Computed values

[r2SCAN] AgCu₂GaO₄ [I4̄2m]: volume per atom = 11.6 A^3/atom